Calculated properties

Q: What does DD-RSH-CAM give for the Ar_{i} defect in wurtzite BeO (remark: the guest may have taken a host atom's site)?
A: The nearest-neighbour Ar–Be distance, charge state +4 is 2.14 Å, the nearest-neighbour Ar–Be distance, charge state +3 is 2.18 Å and the nearest-neighbour Ar–Be distance, charge state +2 is 2.16 Å.

Task: estimate the r2SCAN on r2SCAN+rVV10 geometries result for an S atom (bonded to H and C, and to La of the surface) of intact adsorbed EtSH on clean hexagonal La2O3(0001) (coverage 0.83 × 10¹⁴ cm⁻²) (remark: at best metastable, as a reacted form is lower).
Answer: initial-state Bader charge of S (no core hole) -0.04 e

Task: estimate the rev-vdW-DF2//r2SCAN+rVV10 result for the reaction H2S(g) → S(surface) + H2(g) on initially unpassivated TiN(100) with sulfur adsorbed to an areal density of 5.6 atoms/nm² (0.71 nm² supercell) (remark: not checked against measurements; a rebuilt layer, which a real surface needn't reach).
Answer: mean reaction energy between zero coverage and this coverage -0.53 eV

Task: estimate the ωB97M-V/C-PCM//B3LYP-D4 result for the aqueous Si-O bond cleavage by H3PO4 in the silylated oxide or low-k film cluster model Si(OH)3-OSi(CH3)3 (3 additional explicit H₂O, etchant at 1 mol L⁻¹, associative reaction path) (remark: this method missed its lab check).
Answer: Gibbs free energy barrier at 25 °C (largest rise from the reactants or any preceding minimum) 80.9 kJ mol⁻¹ and lg(k/s⁻¹) per bond from Eyring theory at 25 °C and c(etchant) = 1 mol/L -1.4

Task: estimate the optB86b-vdW on r2SCAN geometries result for vacancy-mediated magnesium diffusion in TaN [P-62m] (occupying the Ta lattice site, associated with a missing Ta atom) (remark: not checked against measurements; may not be converged with the cell's size).
Answer: solute–vacancy binding energy (positive = attractive) -0.44 eV

Task: estimate the r2SCAN+rVV10 on r2SCAN geometries result for an extra W atom in amorphous SiO2 of ordinary density, built by bond switching (charge +1, mean over cells) (remark: not checked against measurements; the glass is a bond-switching model; a lower path may be missing; an electronic state is unsure).
Answer: diffusion barrier for 10 Å of travel starting at the global-minimum site 2.29 eV

Task: estimate the r2SCAN+rVV10//rev-vdW-DF2 result for H* on Si-terminated MnP-type RhSi(011), axes b < a < c, pre-covered by 8.8 Cl/nm² (supercell area of 1.58 nm²) (remark: the same calculation in rev-vdW-DF2 missed its lab check on clean surfaces).
Answer: formation energy relative to H2(g) -0.46 eV and change in adsorbate binding energy from the clean surface (positive = weakened, negative = strengthened) -0.08 eV

Q: What does r²SCAN give for an O atom (of a hydroxyl; neighbours Ga at 1.93 Å (which has 4 O), Ga at 1.98 Å (5 O); H at 1.003 Å; 1.0 Å from the defect) at interstitial H (charge +1; as a hydroxyl; nearest metals Ga at 2.3 Å, Ga at 2.4 Å, Ga at 2.7 Å, Ga at 3.0 Å and Ga at 3.0 Å) in In-Ga-Zn oxide (amorphous, 1:4:1 metal atomic ratio) (remark: not checked against measurements; a learned potential made the glass; without the cell's charged background, about 0.2 eV higher per unit of positive charge; with the core hole its sign may differ)?
A: The initial-state O 1s core-level binding energy shift relative to the O average in the defect-free film is 0.73 eV and the change in the atom's initial-state O 1s binding energy on introducing the defect is 1.07 eV.

Task: estimate the PBEsol on r2SCAN geometries result for a single Y impurity atom in H-free SiOC glass with 9% C (charge q = +1, average of all cells) (remark: not checked against measurements; the glass is a bond-switching model; charge or spin leaves the guest in some cells; an electronic state is unsure; a lower path may be missing).
Answer: diffusion barrier for 10 Å of travel starting at the global-minimum site 3.30 eV

Task: estimate the RPBE on rescaled r2SCAN geometries result for cleavage along the (100) plane of Ni3Si [Pm-3m] (L1₂ structure, cleaved between planes 1.73 Å apart, mixed Ni–Si termination on one face and pure Ni on the other) (remark: not checked against measurements).
Answer: relaxed W_sep (1×1 cell, total for the two surfaces) 4.28 J m-2, unrelaxed cleavage energy (total for both faces) 4.49 J m-2 and ideal cleavage strength (rigid separation, estimated at the opening where the r2SCAN stress peaks) 31.8 GPa

Q: What does ωB97M-V/SMD//B3LYP-D4 give for F⁻ attack on a Si(OSiH3)F2-OSiH3 cluster representing SiO2 with Si–O bond rupture in aqueous medium (2 additional explicit H₂O, etchant at 1 mol L⁻¹, associative reaction path) (remark: this method missed its lab check; no saddle was found, so a constrained structure stands in for it; in ωB97M-V/SMD it lies below a neighboring minimum, so is no barrier from that side)?
A: The Gibbs free energy of the first transition state (Si-F bond formation) relative to the separated reactants at 25 °C is 29.5 kJ mol⁻¹.

Task: estimate the PBEsol result for the band of the Hf-Cl stretch of Cl bonded to Hf (one mode per cell) at the reacting site after the step O-HfCl3* + NH3 → O-HfCl2(NH2)* + HCl (earlier: HfCl4 binds at O-H and loses Cl as HCl) on OH-terminated α-cristobalite SiO2(101) with 4.9 single Si-OH groups per nm² (1.6 nm² surface cell) (remark: not checked against measurements; another conformer than in r2SCAN+rVV10; the product may have lower forms; less sure, as it couples to atoms that were held; rough, from few k-points).
Answer: in-plane IR intensity per cell (x + y) 22 km/mol

Q: What does r2SCAN + transition-state theory give for interstitial Cl in amorphous In2O3 (mean over sites) (remark: a learned potential made the glass; not checked against measurements; a lower hop is often missed; one hop doesn't show how mobile it is)?
A: The log10(rate/s⁻¹) of the lowest-barrier Cl hop to a new site, q = -1, T = 100 °C is -10.2, the log10(rate/s⁻¹) of the lowest-barrier Cl hop to a new site, q = -1, T = 250 °C is -3.5 and the log10(rate/s⁻¹) of the lowest-barrier Cl hop to a new site, q = -1, T = 400 °C is 0.1.

Task: estimate the r²SCAN result for an O atom (bonded to 2 Ga and 1 Zn; 2.83 Å from the defect) at an O vacancy holding one H (charge +1; as H on metal; the missing O was bonded to 1 In and 2 Ga; nearest metals Ga at 1.8 Å, In at 1.9 Å, Ga at 2.8 Å, Ga at 3.3 Å and Ga at 3.4 Å) in In-Ga-Zn oxide (amorphous, 2:3:1 metal atomic ratio) (remark: not checked against measurements; a learned potential made the glass; without the cell's charged background, about 0.2 eV higher per unit of positive charge; with the core hole its sign may differ).
Answer: initial-state O 1s core-level binding energy shift relative to the O average in the defect-free film 0.44 eV and change in the atom's initial-state O 1s binding energy on introducing the defect 0.14 eV

Q: What does r²SCAN give for oxygen interstitial (O_i) in amorphous InGaZnO4 (at a site where it rests at charge 0 as a peroxide ion, with O bonded to Ga at 1.98 Å, Zn at 2.23 Å, In at 2.25 Å, and O bonded to Ga at 1.97 Å, Zn at 2.43 Å) (remark: a learned potential made the glass; not checked against measurements, and a related check on crystals missed; one site in one model)?
A: The ε(0/−2) − E_v is 0.14 eV.

Q: What does PBEsol on r2SCAN geometries give for an added Pd atom in a-Ru50Ti50 (relaxed from the largest voids, site-averaged) (remark: the same calculation in r2SCAN missed its lab check; a learned potential made the glass; single hops understate the barrier to diffusion)?
A: The minimum single-hop barrier is 1.29 eV.

Q: What does r2SCAN+rVV10 give for an orthorhombic (Pca2_1) Hf0.5Zr0.5O2(001) ferroelectric capacitor with O-terminated RuO2(100) electrodes at zero bias (8 cation planes thick, ordered alloy, rutile RuO2 strained to fit the film, abrupt single-domain model, polarization counted from cubic fluorite, with 1 O removed for each outermost cation at its top interface, polarized toward the top interface, planes counted from the interface that the polarization points away from) (remark: not checked against measurements; an electrode reconstructed)?
A: The N(E_F) in cation plane 1 is 0.054 per eV per cation, the N(E_F) in cation plane 2 is 0.0035 per eV per cation, the N(E_F) in cation plane 3 is 0.00041 per eV per cation, the N(E_F) in cation plane 4 is 2.9e-05 per eV per cation, the N(E_F) in cation plane 5 is 1.5e-05 per eV per cation and the N(E_F) in cation plane 6 is 0.00017 per eV per cation.

Task: estimate the HSE06 ΔSCF on r2SCAN+rVV10 geometries result for a C atom (in C5H4F3O2, which has no bond to the surface; bonded to 3 H and C) of reacted trifluoroacetylacetone (enol) (split into C5H4F3O2 (with no bond to the surface) and H (on N)) on β-Si3N4(0001) surface with 6.0 NH2 and 6.0 NH groups per nm² (coverage 0.67 × 10¹⁴ cm⁻²) (remark: its lab check passed, but had no case like this; other products may be lower).
Answer: BE(C 1s) relative to E_vac of the surface prior to adsorption (single-line experimental calibration) 289.14 eV

Task: estimate the r2SCAN-D4//ωB97X-D3(BJ) result for the gas-phase dissociative ionization e⁻ + LaCl2(OSiMe3) → LaCl2 + OSiMe3⁺ (rearranged) + 2 e⁻ (remark: not checked against measurements).
Answer: thermodynamic threshold (T = 0 K) 11.65 eV

Q: What does ωB97M-V//ωB97X-D3(BJ) give for the gas-phase abstraction Ru(η4-C4H6)(η6-C6H5Et) + Br → Ru(cyclo[C(CHCH3)CHCHCHCHCH])(CH2CHCHCH2) + HBr (PhEt: ethylbenzene)?
A: The Eckart tunneling correction factor for the highest transition state at 100 °C is 1, the Eckart tunneling correction factor for the highest transition state at 200 °C is 1, the Eckart tunneling correction factor for the highest transition state at 300 °C is 1 and the Eckart tunneling correction factor for the highest transition state at 400 °C is 1.

Task: estimate the optB88-vdW//rev-vdW-DF2 result for the reaction Ti(N(CH3)2)2Cl2* → Ti(N(CH3)2)2Cl* + Cl* on Al-terminated γ-TiAl(110) precovered with 5.8 C2H5 per nm² (1.37 nm² cell) (remark: the same calculation in rev-vdW-DF2 missed its lab check on clean surfaces' barriers; the barrier may be too high, as the path starts above the reactants' lowest state; the surface itself rearranges; the program warned about an electronic state; the layer rearranges into a higher form than its reference, and a lower one may exist; may include a further rebuilding of the surface).
Answer: apparent activation energy relative to the gas-phase reactant 0.45 eV

Q: What does r²SCAN give for a free-standing [2-1-10] NW (diameter 0.74 nm) of Cu2Al3 [P-3m1] (12 atoms per unit cell, composition Al7Cu5, T = 300 K, transport along the wire axis) (remark: not checked against measurements; partly reconstructed from the ideal cut)?
A: The ballistic Landauer conductance is 5.50 G₀, the ballistic conductance per unit area is 1.00 ×10¹⁵ S/m², the Sharvin conductance per unit area relative to the bulk value is 1.83 and the fraction of bulk conductivity at the same constant scattering time is 1.88.

Q: What does G0W0@ωB97X-D3(BJ)//ωB97X-D3(BJ) give for gaseous BMe2(OH2) (name: aquadimethylboron) (remark: not checked against measurements)?
A: The electron binding energy of occupied level 1, numbered downward from the highest with degenerate levels taken together is 6.1 eV, the electron binding energy of occupied level 2, numbered downward from the highest with degenerate levels taken together is 11.0 eV, the electron binding energy of occupied level 3, numbered downward from the highest with degenerate levels taken together is 12.4 eV, the electron binding energy of occupied level 4, numbered downward from the highest with degenerate levels taken together is 12.7 eV, the electron binding energy of occupied level 5, numbered downward from the highest with degenerate levels taken together is 13.2 eV and the electron binding energy of occupied level 6, numbered downward from the highest with degenerate levels taken together is 13.8 eV.

Q: What does transition-state theory with Eckart tunneling on ωB97M-V//ωB97X-D3(BJ) give for the addition MoO2(acac)2(g) + NH3(g) → Mo(NH2O)(acac)2(OH)(g) (acac: acetylacetonate) (remark: not checked against measurements; needs a change of spin, so may be far slower; may be far slower at low pressure; a path in another spin may be far faster)?
A: The common logarithm of the limiting high-pressure second-order rate constant in cm³/(molecule·s) at 100 °C via the triplet pathway is -52.4, the common logarithm of the limiting high-pressure second-order rate constant in cm³/(molecule·s) at 200 °C via the triplet pathway is -44.2, the common logarithm of the limiting high-pressure second-order rate constant in cm³/(molecule·s) at 300 °C via the triplet pathway is -38.8 and the common logarithm of the limiting high-pressure second-order rate constant in cm³/(molecule·s) at 400 °C via the triplet pathway is -34.9.

Task: estimate the ωB97M-V//ωB97X-D3(BJ) result for the gas-phase dissociation TiCl3(dmae)⁺ (rearranged) → TiCl2(dmae) + Cl⁺ (dmae: 2-dimethylaminoethoxo) (remark: not checked against measurements).
Answer: fragmentation energy at 0 K 8.06 eV

Q: What does r²SCAN give for Pd on Al's site in AuAl2 [Fm-3m] (rich limits set by the pure elements or spontaneous vacancies, ignoring other compounds) (remark: not checked against measurements)?
A: The dissolution energy of Pd from bulk Pd (Au-rich) is -0.09 eV and the dissolution energy of Pd from bulk Pd (Al-rich) is 0.63 eV.

Task: estimate the HSE06 on r2SCAN geometries result for a Zn atom (bonded to 4 O at 1.87 to 2.23 Å) in amorphous In-Zn oxide (In:Zn = 1:2) (defect-free, quenched sample 7) (remark: such values missed their lab check; a learned potential made the glass; the sign means little, as η is near 1).
Answer: zinc-67 quadrupolar coupling C_Q -33.3 MHz

Q: What does RPBE give for WC [P-6m2] (structure type WC, equal biaxial tensile strain parallel to (0001), stress-free along the normal)?
A: The true stress averaged over the two in-plane directions at ε_biax = 12% is 58.5 GPa and the true stress averaged over the two in-plane directions at ε_biax = 14% is 62.2 GPa.

Task: estimate the ωB97M-V/SMD//B3LYP-D4 result for the fourth transition state in the aqueous cleavage of the B-N bond of B(NH2)2-NHB(NH2)2 (a cluster model of boron nitride) by HF with H3O⁺ (3 further explicit waters, etchant at 1 mol/L, its parts already together, associative path; at this point: H transfer).
Answer: B–N(leaving group) Wiberg bond index 0.69, intrinsic atomic orbital (IAO) charge on the B center 0.90 e and charge of the departing N atom in the intrinsic atomic orbital basis -0.71 e

Q: What does r2SCAN ΔSCF on r2SCAN+rVV10 geometries give for an N atom (in C6H18N3Ti; bonded to 2 C and Ti; one of 3 alike) of the adsorbed product of the step O-H* + Ti(NMe2)4 → O-Ti(NMe2)3* + HNMe2 on (OH + H)/AlN(10-10) (one Al-OH bond per top Al, one N-H bond per top N) (coverage 1.08 × 10¹⁴ cm⁻²) (remark: its lab check passed, but had no case like this; the surface is metastable, as it has a lower form; the product may have lower forms)?
A: The BE(N 1s) relative to E_vac of the surface prior to adsorption (single-line experimental calibration) is 402.84 eV, the binding energy offset of the nitrogen 1s photoemission peak from the substrate's own peak is 1.06 eV, the ΔBE_initial(N 1s) vs. substrate peak is 0.65 eV and the N 1s XPS shift due to final-state effects, measured from the substrate's own peak is 0.41 eV.

Task: estimate the harmonic transition-state theory on RPBE//rev-vdW-DF2 result for the reaction Ir(PF3)* → Ir* + PF3* on Si-terminated IrSi(011) (axes b < a < c) precovered with 16.5 Si per nm² (1.57 nm² cell) (remark: the surface itself rearranges; the layer rearranges into a higher form than its reference, and a lower one may exist; only an estimate, as no saddle converged).
Answer: log10 of the forward rate constant in s⁻¹ at 200 °C 2.7, log10 of the forward rate constant in s⁻¹ at 300 °C 4.7 and log10 of the forward rate constant in s⁻¹ at 400 °C 6.1

Q: What does r2SCAN+rVV10 give for oxygen-substituted layered hexagonal Al0.75Sc0.25N, held flat, with O on 6.25% of anion sites and charge-compensating vacancies on 2.08% of cation sites (epitaxially strained to the (0001) plane of the wurtzite phase at -2% biaxial strain, single Al35Sc12N45O3 SQS)?
A: The effective coordination number of aluminum is 3.2, the mean bond length at Al sites is 1.793 Å, the effective coordination number of scandium is 4.1, the mean bond length at Sc sites is 2.002 Å, the effective coordination number of nitrogen is 3.2 and the mean bond length at N sites is 1.831 Å.